Simulation summary

Task: estimate the PBE result for F$_{3}$N$_{3}$Tc$_{2}$ in #5 (remark: doubtful: it includes the strain energy of another functional's geometry).
Answer: formation energy per atom -0.79 eV per atom

Q: What does LDA give for GaHf$_{2}$Rh in #47 (remark: doubtful: it includes the strain energy of another functional's geometry)?
A: The formation energy per atom is -0.61 eV per atom.

Task: estimate the WC result for InPbSr in #62 (remark: doubtful: it includes the strain energy of another functional's geometry).
Answer: formation energy per atom -0.47 eV per atom

Q: What does PBEsol give for Li3NbS4 in P-43m?
A: The formation energy per atom is -1.13 eV per atom.

Task: estimate the r2SCAN result for AgAl in #166 (relaxed from R$\bar{3}$m).
Answer: formation energy per atom -0.03 eV per atom

Task: estimate the PBE result for LuO$_{7}$ScSi$_{2}$ in #5 (remark: doubtful: it includes the strain energy of another functional's geometry).
Answer: formation energy per atom -3.13 eV per atom

Q: What does PET-OMAD-S (machine-learned potential) give for Sn8Se7Te in C2/m?
A: The formation energy per atom is -0.42 eV per atom.

Task: estimate the PBE+D3 result for As$_{3}$B$_{2}$Sb in #187 (remark: doubtful: it includes the strain energy of another functional's geometry).
Answer: formation energy per atom 0.40 eV per atom

Q: What does LAK give for W2MoSi6 in Immm (remark: doubtful: it includes the strain energy of another functional's geometry)?
A: The formation energy per atom is -0.27 eV per atom.

Task: estimate the PBE result for I$_{6}$Li$_{2}$PbSn in #83.
Answer: formation energy per atom -0.73 eV per atom

Task: estimate the PET-MAD-S 1.6 (machine-learned potential) result for an atomically thin sheet of Nb$_{2}$S$_{6}$Sn.
Answer: formation energy per atom -0.86 eV per atom

Q: What does PBE give for ordered CdSi$_{0.5}$Ge$_{0.5}$O$_{3}$ in #146?
A: The formation energy per atom is -1.70 eV per atom.

Task: estimate the PET-OMat-S (machine-learned potential) result for InLaN$_{2}$ in #123.
Answer: formation energy per atom -0.45 eV per atom

Task: estimate the PBE result for CsO$_{6}$Se$_{2}$ in #227.
Answer: formation energy per atom -0.65 eV per atom

Q: What does PET-OMat-S (machine-learned potential) give for LaY in #166?
A: The formation energy per atom is 0.01 eV per atom.

Task: estimate the PET-OMat-S (machine-learned potential) result for ordered W$_{0.5}$Mo$_{0.5}$SSe in #187 (remark: doubtful: it includes the strain energy of another functional's geometry).
Answer: formation energy per atom -0.72 eV per atom

Q: What does PET-OMat-S+D3(BJ) (machine-learned potential) give for AlB$_{2}$N$_{3}$ in #146?
A: The formation energy per atom is -1.12 eV per atom.

Q: What does WC give for ordered Ba$_{0.5}$Sr$_{0.5}$ZrO$_{3}$ in #123 (remark: doubtful: it includes the strain energy of another functional's geometry)?
A: The formation energy per atom is -3.49 eV per atom.

Task: estimate the PBE result for ordered Hf$_{1.5}$Ti$_{0.5}$CN in #99.
Answer: formation energy per atom -1.38 eV per atom

Q: What does RPBE give for AlGaInP$_{3}$ in #8 (remark: doubtful: it includes the strain energy of another functional's geometry)?
A: The formation energy per atom is -0.42 eV per atom.

Task: estimate the PBEsol result for SrCuP in P63/mmc.
Answer: formation energy per atom -0.86 eV per atom

Q: What does PBEsol give for TiSnS4 in Cmmm?
A: The formation energy per atom is -0.73 eV per atom.

Q: What does PBE give for AsNi$_{2}$PS$_{2}$ in #4?
A: The formation energy per atom is -0.34 eV per atom.

Task: estimate the PBEsol result for Al3InP4 in P-43m.
Answer: formation energy per atom -0.47 eV per atom

Q: What does SevenNet-l3i5 (machine-learned potential) give for Co$_{2}$Fe$_{3}$Pd$_{5}$ in #12?
A: The formation energy per atom is -0.06 eV per atom.

Q: What does LDA give for Fe$_{2}$Pt$_{3}$ in #166 (ferromagnetic order) (remark: doubtful)?
A: The formation energy per atom is 0.07 eV per atom.

Task: estimate the rVV10 result for VSnAs2Cl2 in P2/m.
Answer: formation energy per atom -0.54 eV per atom

Q: What does PBE give for W3VSi5 in Imm2?
A: The formation energy per atom is -0.20 eV per atom.

Task: estimate the revPBE result for PbSrTi2O6 in Fm-3m (remark: doubtful: it includes the strain energy of another functional's geometry).
Answer: formation energy per atom -2.50 eV per atom

Q: What does PET-MAD-S 1.6+D3(BJ) (machine-learned potential) give for BiBr$_{12}$Cs$_{4}$Ta in #164?
A: The formation energy per atom is -1.70 eV per atom.

Q: What does r2SCAN give for ordered Zr$_{0.5}$Hf$_{0.5}$Si in #59 (remark: doubtful: it includes the strain energy of another functional's geometry)?
A: The formation energy per atom is -0.51 eV per atom.

Q: What does WC give for defect chalcopyrite cadmium indium telluride in #82?
A: The formation energy per atom is -0.32 eV per atom.